First-principles data

## Ag2PdO2 (space group Immm)
r²SCAN results
root-mean-square displacement of Ag along one axis at 298 K: 0.136 Å
root-mean-square displacement of Pd along one axis at 298 K: 0.101 Å
root-mean-square displacement of O along one axis at 298 K: 0.122 Å

## Rh₂Sn (space group Pnma, No. 62)
r²SCAN results
root-mean-square displacement of Rh along one axis at 298 K: 0.075 Å
root-mean-square displacement of Sn along one axis at 298 K: 0.072 Å

## hexagonal elpasolite Cs₂NaAlF₆
r²SCAN results
root-mean-square displacement of Cs along one axis at 298 K: 0.120 Å
root-mean-square displacement of Na along one axis at 298 K: 0.115 Å
root-mean-square displacement of Al along one axis at 298 K: 0.093 Å
root-mean-square displacement of F along one axis at 298 K: 0.121 Å

## lithium peroxide (Li₂O₂) (space group Pnma, No. 62)
r²SCAN results
root-mean-square displacement of Li along one axis at 298 K: 0.107 Å
root-mean-square displacement of O along one axis at 298 K: 0.091 Å

## MgAuF₅ (space group P-1, No. 2)
r²SCAN results
root-mean-square displacement of Mg along one axis at 298 K: 0.099 Å
root-mean-square displacement of Au along one axis at 298 K: 0.095 Å
root-mean-square displacement of F along one axis at 298 K: 0.134 Å

## RbMg(CO₃)F (space group P-62m, No. 189)
r²SCAN results
root-mean-square displacement of Rb along one axis at 298 K: 0.120 Å
root-mean-square displacement of Mg along one axis at 298 K: 0.086 Å
root-mean-square displacement of C along one axis at 298 K: 0.090 Å
root-mean-square displacement of O along one axis at 298 K: 0.156 Å
root-mean-square displacement of F along one axis at 298 K: 0.131 Å

## ZnMnGeO₄ (space group Pnma, No. 62)
r2SCAN+U results
root-mean-square displacement of Zn along one axis at 298 K: 0.091 Å
root-mean-square displacement of Mn along one axis at 298 K: 0.082 Å
root-mean-square displacement of Ge along one axis at 298 K: 0.071 Å
root-mean-square displacement of O along one axis at 298 K: 0.087 Å

## LaNiSn (space group Pnma)
r²SCAN results
root-mean-square displacement of La along one axis at 298 K: 0.093 Å
root-mean-square displacement of Ni along one axis at 298 K: 0.112 Å
root-mean-square displacement of Sn along one axis at 298 K: 0.089 Å